DFT (PBEsol) run on U2Ru2Sn [P4/mbm] finished: D_calc = 13.81 g/cc, density of states at the Fermi level = 1.09 per eV per atom
r2SCAN meta-GGA run on Hf3Ti [R3m] finished: formation energy per atom = 0.09 eV per atom
HSE06 hybrid DFT run on TlAuI2 [C2/m] finished: formation energy per atom = -0.45 eV per atom
the free ion's multiplets run on UIrGe [Pnma] finished: theoretical free-ion effective moment per f ion at 300 K = 3.7 μB